Simulation summary

Crystal; Space group; System; Method; Remark; Result
amorphous oxide of In and Zn in the atomic ratio 2:1; -; "Zn atom (neighbours O at 1.99, 2.06, 2.08, 2.10 and 2.27 Å; nearest metal In at 2.82 Å), sample 4, generated by quenching, no defect introduced"; HSE06 ΔSCF on r2SCAN geometries; "not checked against measurements; a learned potential made the glass"; core-level Zn 2p binding-energy shift (relative to its element's mean in the defect-free film) -0.11 eV
amorphous multicomponent oxide with In, Ga and Zn cations in a mole ratio of 3:1:1; -; "Zn atom (neighbours O at 1.89, 1.94, 1.96 and 2.06 Å; nearest metal In at 2.97 Å; 2.29 Å from the defect) at interstitial H (charge +1; as a hydroxyl; nearest metals Zn at 2.3 Å, Zn at 2.5 Å, In at 2.6 Å, In at 2.8 Å and In at 2.8 Å)"; HSE06 ΔSCF on r2SCAN geometries; "not checked against measurements; a learned potential made the glass; includes a lasting rearrangement of the glass; without the cell's charged background, about 0.2 eV higher per unit of positive charge"; core-level Zn 2p binding-energy shift (relative to its element's mean in the defect-free film) 0.22 eV
amorphous oxide of In and Zn in the atomic ratio 1:5; -; "Zn atom (neighbours O at 1.89, 1.91 and 1.94 Å; nearest metal Zn at 2.71 Å; 1.85 Å from the defect) at an O vacancy (charge +2; the missing O was bonded to 4 Zn; nearest metals Zn at 1.9 Å, Zn at 1.9 Å, Zn at 2.1 Å, Zn at 2.3 Å and Zn at 3.4 Å)"; HSE06 ΔSCF on r2SCAN geometries; "not checked against measurements; a learned potential made the glass; includes a lasting rearrangement of the glass; without the cell's charged background, about 0.2 eV higher per unit of positive charge"; core-level Zn 2p binding-energy shift (relative to its element's mean in the defect-free film) 0.91 eV
amorphous multicomponent oxide with In, Ga and Zn cations in a mole ratio of 2:1:1; -; "Zn atom (neighbours O at 1.96, 2.02, 2.03 and 2.29 Å; H at 1.84 Å; nearest metal Ga at 2.88 Å; 1.77 Å from the defect) at an O vacancy holding one H (charge +1; as H on metal; the missing O was bonded to 1 In, 2 Ga and 1 Zn; nearest metals Ga at 1.8 Å, Zn at 1.8 Å, In at 2.2 Å, Ga at 2.9 Å and In at 3.7 Å)"; HSE06 ΔSCF on r2SCAN geometries; "not checked against measurements; a learned potential made the glass; without the cell's charged background, about 0.2 eV higher per unit of positive charge"; core-level Zn 2p binding-energy shift (relative to its element's mean in the defect-free film) 0.44 eV
amorphous multicomponent oxide with In, Ga and Zn cations in a mole ratio of 1:3:2; -; metal atom (of those within 4 Å) whose 1s level changes most at interstitial H (charge +1); r2SCAN ΔSCF; "not checked against measurements; a learned potential made the glass; without the cell's charged background, about 0.2 eV higher per unit of positive charge; some sites include a lasting rearrangement of the glass"; "core-level Zn 2p binding-energy shift (relative to its element's mean in the defect-free film, mean over 15 sites where that is Zn) 0.36 eV; core-level Zn 2p binding-energy shift (relative to its element's mean in the defect-free film, lowest of 15 sites where that is Zn) -0.06 eV; core-level Zn 2p binding-energy shift (relative to its element's mean in the defect-free film, highest of 15 sites where that is Zn) 0.88 eV"
amorphous multicomponent oxide with In, Ga and Zn cations in a mole ratio of 1:4:1; -; "Zn atom (neighbours O at 1.92, 1.92 and 1.93 Å; H at 1.67 Å; nearest metal Zn at 2.62 Å; 1.67 Å from the defect) at an O vacancy holding two H (charge +2; as one H on metal and a hydroxyl; the missing O was bonded to 1 In, 1 Ga and 2 Zn; nearest metals Zn at 1.9 Å, Zn at 2.0 Å, Ga at 2.2 Å, In at 2.4 Å and Ga at 3.5 Å)"; r2SCAN ΔSCF; "not checked against measurements; a learned potential made the glass; the structure isn't a minimum in HSE06; without the cell's charged background, about 0.2 eV higher per unit of positive charge"; core-level Zn 2p binding-energy shift (relative to its element's mean in the defect-free film) 0.46 eV
amorphous In-Ga-Zn oxide (In:Ga:Zn = 1:2:1); -; "Zn atom (neighbours O at 1.85, 1.90 and 2.00 Å; nearest metal Zn at 2.82 Å; 2.08 Å from the defect) at an O vacancy (charge +2; the missing O was bonded to 2 Ga and 1 Zn; nearest metals Zn at 2.1 Å, Ga at 2.3 Å, Ga at 2.9 Å, Ga at 3.0 Å and Zn at 3.7 Å)"; r2SCAN ΔSCF; "not checked against measurements; a learned potential made the glass; without the cell's charged background, about 0.2 eV higher per unit of positive charge"; core-level Zn 2p binding-energy shift (relative to its element's mean in the defect-free film) 0.83 eV
bilayer of a-Al2O3 on top of a-InGa3Zn2O8; -; "Zn atom (bonded to 4 O at 1.88 to 2.22 Å; 2.3 Å from the defect's centre; 1.5 Å into the amorphous InGa3Zn2O8 from the interface) at interstitial H (charge +1; 0.9 Å into the amorphous InGa3Zn2O8 from the interface) in a stack"; HSE06 ΔSCF; "atoms' shifts narrowly missed their lab check; one small model of the interface"; core-level Zn 2p binding-energy shift (relative to the same atom without the defect) 0.71 eV
bilayer of a-Al2O3 on top of a-InGaZnO4; -; "Zn atom (bonded to 4 O at 1.95 to 2.17 Å and 1 F at 2.11 Å; bonded to the added F; 4.0 Å into the amorphous InGaZnO4 from the interface) at Sn on Ga's site with added F (charge 0; 2.8 Å into the amorphous InGaZnO4 from the interface) in a stack"; PBEsol ΔSCF on HSE06 geometries; "atoms' shifts narrowly missed their lab check; one small model of the interface; includes a wider rearrangement of the stack"; "core-level Zn 2p binding-energy shift (relative to the same atom without the defect) -0.23 eV; initial-state part of the Zn 2p shift (relative to the same atom without the defect) -0.45 eV; final-state (screening) part of the Zn 2p shift (relative to the same atom without the defect) 0.22 eV"
bilayer of a-HfO2 on top of a-InGaZn4O7; -; "Zn atom (bonded to 4 O at 1.94 to 2.19 Å; 2.5 Å from the defect's centre; 1.1 Å into the amorphous InGaZn4O7 from the interface) at an O vacancy with added H (charge +3; 1.0 Å into the amorphous HfO2 from the interface) in a stack"; PBEsol ΔSCF on HSE06 geometries; "atoms' shifts narrowly missed their lab check; one small model of the interface; includes a wider rearrangement of the stack; atoms move off their sites; the passivant doesn't stay bonded at the defect"; "core-level Zn 2p binding-energy shift (relative to the same atom without the defect) 0.59 eV; initial-state part of the Zn 2p shift (relative to the same atom without the defect) 0.56 eV; final-state (screening) part of the Zn 2p shift (relative to the same atom without the defect) 0.03 eV"
amorphous In-Ga-Zn oxide (In:Ga:Zn = 5:1:3); -; "Zn atom (neighbours O at 2.01, 2.03, 2.05, 2.08, 2.39 and 2.40 Å; nearest metal In at 3.11 Å; 3.78 Å from the defect) at an O vacancy (charge +2; the missing O was bonded to 2 In and 2 Zn; nearest metals Zn at 1.8 Å, Zn at 2.0 Å, In at 2.4 Å, In at 2.4 Å and Ga at 3.1 Å)"; r2SCAN ΔSCF; "not checked against measurements; a learned potential made the glass; includes a lasting rearrangement of the glass; without the cell's charged background, about 0.2 eV higher per unit of positive charge"; core-level Zn 2p binding-energy shift (relative to its element's mean in the defect-free film) -0.09 eV
amorphous In-Ga-Zn oxide (In:Ga:Zn = 5:1:6); -; "Zn atom (neighbours O at 1.94, 2.01 and 2.10 Å; H at 1.58 Å; nearest metal Zn at 2.73 Å; 1.58 Å from the defect) at interstitial H (charge -1; as H on metal; nearest metals Zn at 1.6 Å, In at 2.6 Å, Zn at 2.7 Å, Ga at 3.1 Å and Zn at 3.1 Å)"; HSE06 ΔSCF on r2SCAN geometries; "not checked against measurements; a learned potential made the glass; usually not the lowest form at this charge; includes a lasting rearrangement of the glass; without the cell's charged background, about 0.2 eV higher per unit of positive charge"; core-level Zn 2p binding-energy shift (relative to its element's mean in the defect-free film) 0.15 eV
amorphous oxide of Ga and Zn in the atomic ratio 1:5; -; "Zn atom (neighbours O at 1.93, 1.95 and 1.97 Å; H at 1.69 Å; nearest metal Zn at 2.63 Å; 1.69 Å from the defect) at interstitial H (charge -1; as H on metal; nearest metals Zn at 1.7 Å, Zn at 2.0 Å, Zn at 2.4 Å, Zn at 2.5 Å and Zn at 2.9 Å)"; LAK ΔSCF on r2SCAN geometries; "not checked against measurements; a learned potential made the glass; usually not the lowest form at this charge; without the cell's charged background, about 0.2 eV higher per unit of positive charge"; core-level Zn 2p binding-energy shift (relative to its element's mean in the defect-free film) -0.21 eV
amorphous oxide of In and Zn in the atomic ratio 1:1; -; "Zn atom (neighbours O at 2.06, 2.07, 2.09 and 2.29 Å; H at 1.74 Å; nearest metal Zn at 2.78 Å; 1.74 Å from the defect) at an O vacancy with one H 2.3 Å away (charge -1; as H on metal; the missing O was bonded to 1 In and 3 Zn; the metals nearest to the vacant site are In at 1.9 Å, Zn at 2.0 Å, Zn at 2.2 Å, Zn at 2.2 Å and In at 3.0 Å)"; HSE06 ΔSCF on r2SCAN geometries; "not checked against measurements; a learned potential made the glass; it may ionize in a larger cell; metals trap two of the electrons, and in HSE06 such forms are almost never as stable as charge +1; without the cell's charged background, about 0.2 eV higher per unit of positive charge"; core-level Zn 2p binding-energy shift (relative to its element's mean in the defect-free film) 0.03 eV
zincblende zinc selenide; F-43m, cubic; pair made of substitutional nitrogen on the selenium site and substitutional indium on the zinc site, charge 0, atom: Zn with 1 N at 1.99 Å and 3 Se at 2.51 to 2.54 Å, 2.0 Å from the defect; r2SCAN ΔSCF; such values missed their lab check, which had only other elements; "core-level Zn 2p binding-energy shift (relative to the perfect crystal) -0.25 eV; initial-state part of the Zn 2p shift (relative to the perfect crystal) -0.33 eV; final-state (screening) part of the Zn 2p shift (relative to the perfect crystal) 0.08 eV"
cubic zinc sulfide; -; zinc–sulfur divacancy, charge 0, atom: Zn with 3 S at 2.24 to 2.27 Å, 2.9 Å from the defect; HSE06 ΔSCF on r2SCAN geometries; such values missed their lab check, which had only other elements; core-level Zn 2p binding-energy shift (relative to the perfect crystal) 0.80 eV
amorphous HfO2 on amorphous In3GaZn2O8; -; "Zn atom (bonded to 5 O at 1.97 to 2.08 Å; bonded to the added O; 0.4 Å into the amorphous In3GaZn2O8 from the interface) at interstitial O (charge -2; 0.8 Å into the amorphous In3GaZn2O8 from the interface) in a stack"; HSE06 ΔSCF; "atoms' shifts narrowly missed their lab check; one small model of the interface; includes a wider rearrangement of the stack"; core-level Zn 2p binding-energy shift (relative to the same atom without the defect) -0.62 eV
zincblende gallium phosphide; -; pair made of a missing phosphorus atom and substitutional zinc on the gallium site, charge +2, atom: Zn with 3 P at 2.29 Å, part of the defect; HSE06 ΔSCF on r2SCAN geometries; "such values missed their lab check, which had only other elements; one k-point can split like atoms by about 0.3 eV"; core-level Zn 2p binding-energy shift (relative to Zn on Ga's site at charge -1) 1.50 eV
amorphous In-Zn oxide (In:Zn = 1:2); -; "Zn atom (with a share of the trapped electrons; neighbours O at 1.90, 1.93, 1.96 and 2.20 Å; nearest metal Zn at 2.92 Å; 2.23 Å from the defect) at an O vacancy (charge 0; the missing O was bonded to 2 In and 2 Zn; nearest metals Zn at 2.1 Å, Zn at 2.2 Å, In at 2.3 Å, In at 2.6 Å and Zn at 3.3 Å)"; r2SCAN ΔSCF; "not checked against measurements; a learned potential made the glass"; core-level Zn 2p binding-energy shift (relative to its element's mean in the defect-free film) 0.07 eV
amorphous oxide of Ga and Zn in the atomic ratio 1:2; -; "Zn atom (neighbours O at 1.90, 1.95 and 2.06 Å; H at 1.66 Å; nearest metal Zn at 2.92 Å; 1.66 Å from the defect) at interstitial H (charge -1; as H on metal; nearest metals Zn at 1.7 Å, Ga at 1.7 Å, Zn at 2.7 Å, Zn at 3.0 Å and Zn at 3.1 Å)"; LAK ΔSCF on r2SCAN geometries; "not checked against measurements; a learned potential made the glass; usually not the lowest form at this charge; without the cell's charged background, about 0.2 eV higher per unit of positive charge"; core-level Zn 2p binding-energy shift (relative to its element's mean in the defect-free film) -0.05 eV
amorphous In-Ga-Zn oxide (In:Ga:Zn = 3:1:2); -; "Zn atom (neighbours O at 1.91, 1.95 and 2.07 Å; H at 1.65 Å; nearest metal Zn at 2.72 Å; 1.65 Å from the defect) at an O vacancy with one H 2.8 Å away (charge -1; as H on metal; the missing O was bonded to 2 In, 1 Ga and 1 Zn; the metals nearest to the vacant site are In at 1.5 Å, In at 2.1 Å, Zn at 2.2 Å, Ga at 2.2 Å and Ga at 3.4 Å)"; r2SCAN ΔSCF; "not checked against measurements; a learned potential made the glass; metals trap two of the electrons, and in HSE06 such forms are almost never as stable as charge +1; without the cell's charged background, about 0.2 eV higher per unit of positive charge"; core-level Zn 2p binding-energy shift (relative to its element's mean in the defect-free film) -0.44 eV
bilayer of a-Al2O3 on top of a-InGaZn4O7; -; "Zn atom (bonded to 1 N at 1.90 Å and 3 O at 1.96 to 2.18 Å; bonded to the added N; 0.1 Å into the amorphous Al2O3 from the interface) at an O vacancy with 2 N in place of 2 O beside it (charge 0; 0.7 Å into the amorphous Al2O3 from the interface) in a stack"; HSE06 ΔSCF; "atoms' shifts narrowly missed their lab check; one small model of the interface; includes a wider rearrangement of the stack; atoms move off their sites"; core-level Zn 2p binding-energy shift (relative to the same atom without the defect) 0.18 eV
amorphous Ga-Zn oxide (Ga:Zn = 1:1); -; "Zn atom (with a share of the trapped electrons; neighbours O at 1.92, 1.99 and 2.00 Å; nearest metal Zn at 2.55 Å; 1.64 Å from the defect) at an O vacancy (charge 0; the missing O was bonded to 1 Ga and 3 Zn; nearest metals Zn at 1.6 Å, Zn at 1.6 Å, Zn at 1.9 Å, Ga at 2.2 Å and Ga at 3.2 Å)"; LAK ΔSCF on r2SCAN geometries; "not checked against measurements; a learned potential made the glass"; core-level Zn 2p binding-energy shift (relative to its element's mean in the defect-free film) 0.05 eV
amorphous multicomponent oxide with In, Ga and Zn cations in a mole ratio of 1:1:4; -; "Zn atom (neighbours O at 1.89, 1.95, 2.09 and 2.14 Å; nearest metal Zn at 2.73 Å), sample 5, generated by quenching, no defect introduced"; HSE06 ΔSCF on r2SCAN geometries; "not checked against measurements; a learned potential made the glass"; core-level Zn 2p binding-energy shift (relative to its element's mean in the defect-free film) 0.29 eV
amorphous multicomponent oxide with In, Ga and Zn cations in a mole ratio of 2:3:1; -; "Zn atom (neighbours O at 1.96, 1.97 and 2.06 Å; H at 1.82 Å; nearest metal Ga at 2.97 Å; 1.82 Å from the defect) at an O vacancy with one H 2.5 Å away (charge -1; as H on metal; the missing O was bonded to 2 In, 1 Ga and 1 Zn; the metals nearest to the vacant site are In at 1.6 Å, Ga at 1.7 Å, Zn at 2.3 Å, In at 2.6 Å and In at 3.5 Å)"; LAK ΔSCF on r2SCAN geometries; "not checked against measurements; a learned potential made the glass; metals trap two of the electrons, and in HSE06 such forms are almost never as stable as charge +1; without the cell's charged background, about 0.2 eV higher per unit of positive charge"; core-level Zn 2p binding-energy shift (relative to its element's mean in the defect-free film) 0.29 eV
amorphous multicomponent oxide with In, Ga and Zn cations in a mole ratio of 1:3:6; -; "Zn atom (neighbours O at 1.94, 1.97 and 2.05 Å; H at 1.62 Å; nearest metal Ga at 3.10 Å; 1.62 Å from the defect) at an O vacancy with one H 3.6 Å away (charge -1; as H on metal; the missing O was bonded to 4 Zn; the metals nearest to the vacant site are Zn at 1.6 Å, In at 1.6 Å, Zn at 1.9 Å, Zn at 3.3 Å and Zn at 3.5 Å)"; LAK ΔSCF on r2SCAN geometries; "not checked against measurements; a learned potential made the glass; metals trap two of the electrons, and in HSE06 such forms are almost never as stable as charge +1; without the cell's charged background, about 0.2 eV higher per unit of positive charge"; core-level Zn 2p binding-energy shift (relative to its element's mean in the defect-free film) -0.17 eV
amorphous oxide of Ga and Zn in the atomic ratio 2:1; -; "Zn atom (with a share of the trapped electrons; neighbours O at 1.99, 2.00 and 2.06 Å; nearest metal Ga at 2.56 Å; 4.32 Å from the defect) at interstitial H (charge -1; as a hydroxyl; nearest metals Ga at 2.4 Å, Ga at 2.4 Å, Ga at 2.7 Å, Zn at 2.8 Å and Ga at 3.1 Å)"; HSE06 ΔSCF on r2SCAN geometries; "not checked against measurements; a learned potential made the glass; metals trap two of the electrons; includes a lasting rearrangement of the glass; without the cell's charged background, about 0.2 eV higher per unit of positive charge"; core-level Zn 2p binding-energy shift (relative to its element's mean in the defect-free film) -0.40 eV
amorphous multicomponent oxide with In, Ga and Zn cations in a mole ratio of 3:2:1; -; "Zn atom (neighbours O at 1.92, 1.97, 1.97 and 2.14 Å; nearest metal Zn at 2.98 Å), sample 3, generated by quenching, no defect introduced"; LAK ΔSCF on r2SCAN geometries; "not checked against measurements; a learned potential made the glass"; core-level Zn 2p binding-energy shift (relative to its element's mean in the defect-free film) -0.12 eV
amorphous oxide of In and Zn in the atomic ratio 1:3; -; "Zn atom (neighbours O at 1.90, 1.98 and 1.98 Å; H at 1.67 Å; nearest metal Zn at 2.82 Å; 1.67 Å from the defect) at an O vacancy holding one H (charge +1; as H on metal; the missing O was bonded to 1 In and 3 Zn; nearest metals Zn at 1.8 Å, In at 2.1 Å, Zn at 2.5 Å, Zn at 2.6 Å and Zn at 2.9 Å)"; LAK ΔSCF on r2SCAN geometries; "not checked against measurements; a learned potential made the glass; without the cell's charged background, about 0.2 eV higher per unit of positive charge"; core-level Zn 2p binding-energy shift (relative to its element's mean in the defect-free film) 0.07 eV
amorphous oxide of Ga and Zn in the atomic ratio 5:1; -; "Zn atom (with a share of the trapped electrons; neighbours O at 1.91, 1.99 and 2.16 Å; nearest metal Ga at 2.34 Å; 2.56 Å from the defect) at interstitial H (charge -1; as a hydroxyl; nearest metals Zn at 2.5 Å, Ga at 2.5 Å, Zn at 2.6 Å, Ga at 2.8 Å and Ga at 3.0 Å)"; LAK ΔSCF on r2SCAN geometries; "not checked against measurements; a learned potential made the glass; metals trap two of the electrons; without the cell's charged background, about 0.2 eV higher per unit of positive charge"; core-level Zn 2p binding-energy shift (relative to its element's mean in the defect-free film) -0.74 eV
glassy InGaZnO4; -; "Zn atom (neighbours O at 1.99, 2.03, 2.06 and 2.08 Å; H at 1.73 Å; nearest metal In at 2.93 Å; 1.73 Å from the defect) at an O vacancy with one H 2.7 Å away (charge -1; as H on metal; the missing O was bonded to 1 In and 2 Zn; the metals nearest to the vacant site are Zn at 1.2 Å, Zn at 1.8 Å, In at 2.3 Å, Ga at 2.9 Å and Ga at 2.9 Å)"; HSE06 ΔSCF on r2SCAN geometries; "not checked against measurements; a learned potential made the glass; metals trap two of the electrons, and in HSE06 such forms are almost never as stable as charge +1; without the cell's charged background, about 0.2 eV higher per unit of positive charge"; core-level Zn 2p binding-energy shift (relative to its element's mean in the defect-free film) -0.15 eV
amorphous multicomponent oxide with In, Ga and Zn cations in a mole ratio of 2:1:2; -; "Zn atom (neighbours O at 1.92, 1.96, 2.04 and 2.04 Å; nearest metal Ga at 2.89 Å; 2.39 Å from the defect) at an O vacancy (charge +2; the missing O was bonded to 2 In, 1 Ga and 1 Zn; nearest metals Ga at 2.1 Å, Zn at 2.4 Å, In at 2.4 Å, In at 2.7 Å and Ga at 3.0 Å)"; LAK ΔSCF on r2SCAN geometries; "not checked against measurements; a learned potential made the glass; includes a lasting rearrangement of the glass; without the cell's charged background, about 0.2 eV higher per unit of positive charge"; core-level Zn 2p binding-energy shift (relative to its element's mean in the defect-free film) 0.32 eV